Simulation summary

Mo2Co (space group I4/mcm, #140) / r2SCAN meta-GGA / D_calc: 9.99 g/cc / E_hull (compound itself excluded from the hull): 126 meV per atom / cohesive energy per atom: 5.20 eV per atom / N(EF): 0.91 per eV per atom
HfTi3Sb2 (space group I4mm, #107) / r2SCAN meta-GGA / D_calc: 8.01 g/cc / E_hull (compound itself excluded from the hull): 22 meV per atom / cohesive energy per atom: 4.80 eV per atom / N(EF): 0.67 per eV per atom
SnGeSi2 (space group I-42d) / r²SCAN+rVV10 / D_calc: 4.30 g/cc / E_hull (compound itself excluded from the hull): 96 meV per atom / cohesive energy per atom: 4.19 eV per atom
Bi3Al5O12 (space group Ia-3d, #230) / r2SCAN meta-GGA / D_calc: 6.86 g/cc / E_hull (compound itself excluded from the hull): 59 meV per atom / cohesive energy per atom: 5.46 eV per atom
Au7Zn (space group Fm-3m, #225) / r²SCAN+rVV10 / D_calc: 17.77 g/cc / E_hull (compound itself excluded from the hull): 21 meV per atom / cohesive energy per atom: 3.60 eV per atom / N(EF): 0.30 per eV per atom
Ho2Ni3Ga5 (space group Cmc21) / r2SCAN meta-GGA / D_calc: 8.89 g/cc / E_hull (compound itself excluded from the hull): 48 meV per atom / N(EF): 0.42 per eV per atom
Dy3Cd5 (space group Cmmm, #65) / r2SCAN meta-GGA / D_calc: 8.91 g/cc / E_hull (compound itself excluded from the hull): 39 meV per atom / N(EF): 0.40 per eV per atom
LiAgIn2S4 (space group I-4) / r²SCAN+rVV10 / D_calc: 4.20 g/cc / E_hull (compound itself excluded from the hull): 0 meV per atom / cohesive energy per atom: 3.64 eV per atom
Ga4Al2O9 (space group P-3c1, #165) / r2SCAN meta-GGA / D_calc: 5.69 g/cc / E_hull (compound itself excluded from the hull): 19 meV per atom / cohesive energy per atom: 5.39 eV per atom
Be2SeS (space group P-4m2) / r²SCAN+rVV10 / D_calc: 3.42 g/cc / E_hull (compound itself excluded from the hull): 15 meV per atom / cohesive energy per atom: 4.46 eV per atom
Hf2N (space group Pnnm, #58) / r2SCAN meta-GGA / D_calc: 13.41 g/cc / cohesive energy per atom: 7.19 eV per atom / N(EF): 0.375 per eV per atom
NiV2O6 (space group C2/c, #15) / r²SCAN+U+rVV10 / D_calc: 3.67 g/cc / E_hull (compound itself excluded from the hull): 23 meV per atom
Bi2InS4 (space group R-3m, #166) / r²SCAN+rVV10 / D_calc: 6.26 g/cc / E_hull (compound itself excluded from the hull): 125 meV per atom / cohesive energy per atom: 3.29 eV per atom / N(EF): 0.67 per eV per atom
Pd7Au5 (space group P4/mmm, #123), non-spin-polarized / r2SCAN meta-GGA / D_calc: 14.99 g/cc / cohesive energy per atom: 3.89 eV per atom / N(EF): 0.82 per eV per atom
Hf7N (space group R-3, #148) / r2SCAN meta-GGA / D_calc: 13.12 g/cc / E_hull (compound itself excluded from the hull): 96 meV per atom / cohesive energy per atom: 6.60 eV per atom / N(EF): 0.94 per eV per atom
Ti47ReIn16 (space group Cm, #8) / r2SCAN meta-GGA / D_calc: 6.08 g/cc / E_hull (compound itself excluded from the hull): 17 meV per atom / cohesive energy per atom: 4.35 eV per atom / N(EF): 0.68 per eV per atom